| crystal | symmetry | system | theory | remark | result |
|---|---|---|---|---|---|
| gaseous Ir(NH2)2 | - | name: diamidoiridium | PBE0-D3(BJ)//ωB97X-D3(BJ) | not checked against measurements; a ground state's spin is unsure | adiabatic ionization potential 7.90 eV |
| nickel monoaluminide | #221 | [1-10]-oriented step edge on the (110) face, unreconstructed single-layer step, vicinal (2 2 -1) surface, terrace width 5.7 Å, second most stable edge termination in PBEsol at mid-range chemical potentials, lowest-coordinated atom Ni (CN 7), deficit of 0.5 Al atoms per period relative to bulk and terraces, for the Ni atom with CN 13 (cutoff 2.98 Å) | GGA-PBEsol | - | outward relaxation perpendicular to the vicinal surface relative to the bulk-terminated position 0.06 angstrom; mean bond-length relaxation (d − d_bulk)/d_bulk -0.1 %; mean energy of the filled d states (EF set to zero) -2.09 eV |
| elementary step cyclo[C(CHCH)CCHCHCHCH]* → cyclo[C(CCH)CCHCHCHCH]* + H* on the Ru(10-15) surface | - | - | optB88-vdW//rev-vdW-DF2 | not checked against measurements | reaction energy at infinite separation of the adsorbed species -0.39 eV |
| gas-phase reaction ZrCl(NMe2)3 → Zr(NMe2)3 + Cl | - | - | PBE0-D3(BJ) | - | Zr-L bond length in the reactant (L = leaving ligand, bound through Cl) 2.417 angstrom; overall Wiberg-Mayer bond order between the leaving ligand and the rest of the complex 0.78; relaxed force constant (1/compliance constant) of the scissile bond 179 N/m; net Bader charge on the leaving group in the reactant -0.72 e; non-ZPE-corrected dissociation energy to fragments in their unrelaxed geometries 546 kJ/mol |
| w-Al0.75Sc0.25N with 6.25% O on the anion sublattice and 2.08% compensating vacancies on the cation sublattice | - | (0001) thin film under +3% biaxial strain, one quasirandom Al35Sc12N45O3 supercell | DFT-LDA | not checked against measurements | stiffened longitudinal acoustic velocity along c 8.41 km/s |
| 4H-silicon carbide | #186 | Be_Si defect, 4H, Si(h) site, q = -2 | HSE06 hybrid DFT | - | distance between Be and its 3 nearest C neighbours 1.89 angstrom; k_stretch(Be–C) for the 3 nearest C atoms 3.1 eV/Å²; d(Be–C) for the 4th nearest C atom 1.91 angstrom; bond-stretching force constant k between Be and its 4th closest C atom 2.6 eV/Å² |
| antipolar orthorhombic (Pbca) ZrO2 with Ba on 3.12% of the cation sites and compensating vacancies on 1.56% of the O sites | - | clamped to the polar phase's (001) plane at +3% biaxial strain, in its own lowest orientation, one quasi-random Zr31BaO63 cell | r2SCAN+rVV10 | - | average Bader charge per Ba atom 1.55 e; average Bader charge per Zr atom 2.68 e; average Bader charge per O atom -1.34 e |
| the reaction SiH2CH3* → CH3* + SiH2* on Cu(111) | - | - | harmonic transition-state theory on optB88-vdW//rev-vdW-DF2 | the same calculation in rev-vdW-DF2 missed its lab check on barriers | log10(kf/s⁻¹) at 200 °C -1.7; log10(kf/s⁻¹) at 300 °C 0.7; log10(kf/s⁻¹) at 400 °C 2.5; log10 of the reverse reaction rate per site in s⁻¹ at unit coverages and 300 °C 9.2 |
| clean (100) facet of the cubic polymorph of TaN (distorted structure) | - | surface Ta atom (bonded to 5 N, and to Cl of the adsorbate; 0.6 Å below the adsorbate-free surface's top heavy atom; one of 2 alike) beside intact adsorbed AlCl3, adsorption density 0.65 nm⁻² | RPBE ΔSCF on r2SCAN+rVV10 geometries | its lab check passed, but had no case like this; the thin slab distorts; the surface is metastable, as it has a lower form; the slab is probably too thin, so it may be 0.4 eV off; its calibration, in a metal, may not carry over | Ta 4f7/2 binding energy (referenced to the Fermi level, calibrated to one measured line) 23.78 eV |
| an O vacancy with added 2 H near the interface of amorphous Al2O3 on amorphous InGaZnO4 | - | 0.6 Å into the amorphous Al2O3 from interface 1 | r2SCAN meta-GGA | one site in one model; one charge is only metastable; the passivant doesn't stay bonded at the defect; the same calculation in HSE06 missed its lab check | thermodynamic charge-state transition energy (+4/+2) measured from the valence band top of amorphous InGaZnO4 1.82 eV |
| nitrogen-on-oxygen substitutional defect in amorphous indium-gallium-zinc oxide (In:Ga:Zn molar ratio of 2:1:1) | - | in place of O that was bonded to Ga at 1.86 and 1.88 Å, Zn at 2.10 Å and In at 2.14 Å, Fermi energy at the conduction band edge, with respect to ½N2 and ½O2 | HSE06 (relaxed in HSE06) | a learned potential made the glass; not checked against measurements, and a related check on crystals missed; one site in one model | formation energy of the defect in the +1 charge state 5.49 eV; formation energy of the defect in the 0 charge state 5.00 eV; formation energy of the defect in the -1 charge state 3.56 eV |
| a-Al2O3 (7.2 OH/nm²) | - | reaction C6H6N* + H* → aniline at a full inhibitor layer of aniline (bound by aniline + OH* → C6H6N* + H2O; 4.5 per nm²), supercell area of 1.11 nm² | HSE06-D3(BJ)//r2SCAN+rVV10 | r2SCAN+rVV10 missed its lab check on layers' densities and losses; one patch of a glass that a learned potential made; the slab has a lower form | barrier height 0.21 eV; reaction energy ΔE, products in the adsorbed state -0.57 eV; overall reaction energy to the desorbed, non-interacting products 1.11 eV; byproduct desorption energy, E_des 1.68 eV |
| gaseous SnCl2 in the saturated vapor over solid SnCl2 | - | chain structure, space group Pnma, 4 formula units per primitive cell | PBE0-D4//rev-vdW-DF2 | the same calculation in rev-vdW-DF2 missed its lab check on differences between like compounds; melting and decomposition are ignored; the crystal's vibrations may need more k-points | gas-phase mole fraction at the 1 Torr saturation temperature 0.91 |
| titanium nitride | #225 | shear plane (001), shear direction [110], remaining stresses zero | GGA-PBEsol | - | true stress in shear at 1.4% strain 2.47 GPa; true stress in shear at 3.5% strain 6.12 GPa; true stress in shear at 7% strain 12.0 GPa; true stress in shear at 10.5% strain 17.7 GPa; true stress in shear at 14% strain 23.3 GPa; true stress in shear at 17.5% strain 28.3 GPa |
| bare (110)-oriented molybdenum surface | - | surface Mo atom (bonded to 10 Mo, and to N of the adsorbate; 0.1 Å above the adsorbate-free surface's top heavy atom) beside the adsorbed product of the step NH3 → NH2* + H* (NH3 dissociates at a bond to H), adsorption density 0.89 nm⁻² | r2SCAN on r2SCAN+rVV10 geometries | the product may have lower forms | atoms-in-molecules (AIM) charge on Mo in the ground state 0.26 e; Bader charge on Mo in the core-hole state, including the charge of the hole -0.18 e |
| gaseous GaMe2Et | - | name: ethyldimethylgallium | B2GP-PLYP-D3(BJ)//ωB97X-D3(BJ) | - | IP_vert 9.07 eV |